Formula  Space group  Functional  Remark  Result
CdSe2Sn  P4mm, no. 99  DFT (LDA)  -  cell volume per atom 25.2 Å^3/atom
RuS2  Pnnm  DFT-PBE  without LO-TO splitting  ω_max(Γ) 462 cm⁻¹